Within r2SCAN+D3(BJ)-ATM, the point defect Ta$_\text{Lu}$ in lutetium disilicate (Lu$_{2}$Si$_{2}$O$_{7}$) (C2/m, no. 12) (12.5% Ta-doped) is found to have a net spin moment of the cell of 2 μB and a largest spin moment on one atom of 1.038 μB. Within rVV10, L10 TaIr is found to have a density of states within about 0.4 eV of the Fermi level of 0.748 states/eV per atom. Within MS-B86bl, Rh$_{5}$Cu$_{2}$ (Immm, no. 71) is found to have a density of states within about 0.4 eV of the Fermi level of 1.220 states/eV per atom. Within HSE06, the point defect Nb$_\text{Ti}$ in Ti$_{2}$AlN MAX phase (substitution level 1/16) is found to have a density of states within about 0.4 eV of the Fermi level of 0.320 states/eV per atom. Within r²SCAN, a neutral Si vacancy (3-fold site) in Si5C3 (I-42m) (40-atom cell) (remark: doubtful: a label or description may not fit the structure that was computed) is found to have a mean outward shift of the defect site's first shell of neighbours of -0.050 Å. Within PBEsol, Ir2B3 (P63/mmc) is found to have a volume of 10.0 Å³ per atom. Ca$_{5}$ZnIn$_{4}$ (P4/mmm, no. 123) was studied in PET-OMat-S (machine-learned potential) (remark: doubtful: it relaxed to a cell whose proportions differ from the given one's by over 8%; without LO-TO splitting), where its top optical phonon equals 169 cm⁻¹. Within HSEsol, the (010) surface of MnNi5 (Cmmm) (5.2 Å film) is found to have a density of states within about 0.2 eV of the Fermi level of 0.223 states/eV per atom, a spin polarisation near the Fermi level of -2.20 % and a largest spin moment on one atom of 3.761 μB. Within PBEsol, Pb substituting for In in Ti3InN (C2/m) (1 in 6) is found to have a substitution energy of 0.33 eV. The point defect Sn$_\text{Sb}$ (site 3 of 5) in Ga$_{4}$Al$_{2}$AsSb$_{5}$ (P3m1, no. 156) (substitution level 1/20) was studied in M06-SX (remark: doubtful), where its net spin moment of the cell equals 0.000 μB and its largest spin moment on one atom equals 0.000 μB. Within rev-vdW-DF2, the neutral point defect V$_\text{Pt}$ (12-fold site) in YPt$_{3}$P (Pm, no. 6) (30-atom simulation cell, with respect to the elemental phases) (remark: doubtful: it includes the strain energy of another functional's geometry) is found to have a defect formation energy of 1.65 eV. Within r2SCAN+rVV10, the point defect Hf$_\text{Ti}$ in TiMnCu$_{4}$Ga$_{2}$ (P4/mmm, no. 123) (substitution level 1/4) is found to have a substitution energy of 0.09 eV. hafnium trisulphide (HfS$_{3}$) (P2$_{1}$/m, no. 11) was studied in DD-r2SCANH, where its theoretical widest gap near the Fermi level equals 2.273 eV and its theoretical gap between filled and empty levels equals 2.273 eV. Measurements on HfS3 (P21/m) find an optical gap of 1.95 eV (ZrSe3 type, diffuse reflectance spectroscopy). The point defect Nb$_\text{Mn}$ in rock-salt manganese mononitride (substitution level 1/16) was studied in PBEsol+DMFT (remark: not the ground state), where its largest lasting moment of a d shell in the paramagnet equals 3.788 μB and its largest instantaneous moment of a d shell equals 3.961 μB. The neutral point defect Ta$_\text{Hf}$ (next to 6 Te) in Hf$_{2}$TaSe$_{3}$Te$_{3}$ (P3m1, no. 156) (simulation box of 36 atoms) was studied in rVV10, where its density of states within about 0.4 eV of the Fermi level equals 0.410 states/eV per atom. Within PBEsol+SOC, the point defect Y$_\text{Sn}$ in alpha-elemental tin (substitution level 1/32) (remark: doubtful: it includes the strain energy of another functional's geometry) is found to have a substitution energy of 0.98 eV. Within r²SCAN, NiPd$_{2}$Si$_{4}$ (C2/m, no. 12) is found to have a mean distance from Pd to its 8 nearest neighbours of 2.561 Å and a mean distance from Ni to its 8 nearest neighbours of 2.377 Å. Within LDA, the (110) surface of CaAuZn3 (Cmcm) (5.1 Å film) is found to have a theoretical band gap of 0.00 eV. The neutral point defect V$_\text{C}$ in La$_{3}$TlC (Pm$\bar{3}$m, no. 221) (simulation box of 35 atoms) was studied in r²SCAN, where its mean outward shift of the defect site's first shell of neighbours equals 0.103 Å and its largest shift of a host atom equals 0.149 Å. Within r²SCAN, the SrInP(100) surface (Pnma, no. 62) (3.7 Å thick film) is found to have a mean distance to the nearest neighbour of 2.587 Å, a distance between the film's outermost nuclei of 1.665 Å and a shortest distance between two atoms of 2.429 Å. Within rev-vdW-DF2, the point defect Ga$_\text{Pt}$ in Mg$_{4}$Pt$_{2}$PdAu (R$\bar{3}$m, no. 166) (substitution level 1/8) (remark: doubtful: it includes the strain energy of another functional's geometry) is found to have a substitution energy of 1.19 eV. Within HSE12s, the ScPt$_{4}$Al$_{3}$(11$\bar{2}$0) surface (R$\bar{3}$m, no. 166) (8.6 Å thick film) (remark: doubtful: it includes the strain energy of another functional's geometry) is found to have a surface energy of 1.60 J/m². BaMg$_{5}$Pt$_{2}$ (Immm, no. 71) was studied in r²SCAN, where its lattice constant a equals 4.367 Å, its lattice constant b equals 8.147 Å, its lattice constant c equals 10.61 Å, its density equals 5.713 g/cm³, its mean distance to the nearest neighbour equals 2.775 Å and its shortest distance between two atoms equals 2.589 Å. The point defect Na$_\text{Nb}$ (12-fold site) in Nb$_{3}$B$_{4}$ (C2/m, no. 12) (substitution level 1/15) was studied in r²SCAN, where its substitution energy equals 2.97 eV. the TiW$_{2}$AgAl$_{5}$(010) surface (Fmm2, no. 42) (6.7 Å thick film) was studied in SG4, where its density of states within about 0.2 eV of the Fermi level equals 0.847 states/eV per atom. The point defect Nb$_\text{V}$ in gallium orthovanadate (GaVO$_{4}$) (Cmcm, no. 63) (substitution level 1/6) was studied in r²SCAN, where its lattice constant a equals 5.617 Å, its lattice constant b equals 8.252 Å, its lattice constant c equals 6.022 Å, its mean distance from the doped site to its 4 nearest neighbours equals 1.847 Å and its change in volume per atom equals 1.542 %. The neutral point defect Cs$_\text{Rb}$ in CsRbCa$_{2}$Bi$_{2}$ (P4mm, no. 99) (simulation box of 24 atoms) was studied in r²SCAN, where its mean outward shift of the defect site's first shell of neighbours equals 0.008 Å and its largest shift of a host atom equals 0.048 Å. The neutral point defect Cu$_\text{i}$ in BaIrRhCu (R3m, no. 160) (simulation box of 32 atoms) was studied in r²SCAN, where its density of states within about 0.4 eV of the Fermi level equals 0.646 states/eV per atom, its spin polarisation near the Fermi level equals -30.90 % and its largest spin moment on one atom equals 0.557 μB. Within HSE06, the (11-20) surface of delafossite ScAgO2 (R-3m) (6.4 Å film) is found to have a mean distance to the nearest neighbour of 2.007 Å, a distance between the film's outermost nuclei of 4.809 Å and a shortest distance between two atoms of 1.968 Å. Within LDA, the (010) surface of AgCuNiSn (P21/m) (6.5 Å film) (remark: doubtful) is found to have a density of states within about 0.2 eV of the Fermi level of 0.476 states/eV per atom. Within HSE06, Cs3K3Te2SSe3 (R3) is found to have a hole mass (harmonic mean over directions) of 2.582 m_e and an energy of mixing from CsKTeSe and CsKSSe in the P3m1 structure of 5.028 meV/atom. Within HSE06, the MgHg$_{4}$STe$_{4}$(100) surface (I$\bar{4}$m2, no. 119) (4.5 Å thick film) is found to have a theoretical smallest direct gap of 1.565 eV.